DFT results

Crystal	Symmetry	Case	Method	Result
TiSiC2	P-4m2	15 GPa	PBEsol	volume 11 Å³/atom
CsCd4P2As	P4/mmm	on the lattice of CsMg4P2As	SG4	lowest optical phonon at the zone centre (negative if imaginary) 42.14 cm⁻¹
Nb3SeO8	C2/m	-	r2SCAN	density of states within about 0.4 eV of the Fermi level 0.564 states/eV per atom
Pd3In	Pm-3m	-0.75% isotropic strain within the (111) plane	OFR2	volume 16 Å³/atom